## orthorhombic HfTiSi₄ (Amm2, No. 38), with -2.4% equibiaxial strain parallel to (010) in the ordered crystal's frame
LDA results
near-Fermi-level density of states (DOS, window half-width ≈ 0.4 eV): 0.292 states/eV per atom

## monoclinic Ga₃TeSe₂ (Cm, No. 8)
PBE+D3(BJ) results
cell length a: 16.30 Å
unit-cell parameter b: 3.891 Å
c: 12.21 Å
ρ: 5.185 g/cc
average nearest-neighbor distance: 2.494 Å
∠(a, c) of the conventional cell: 125.1 degrees

## Sb4S3Se3 (P2/m), sheet, 3 layers
r²SCAN+D3(BJ) results
conduction band minimum below the vacuum level: 4.92 eV

## hexagonal SnMoS₄ (P-6m2, No. 187), Nb-on-Mo substitution, 1-in-4 replacement
PBE+D3(BJ) results
substitution energy E_sub: -1.17 eV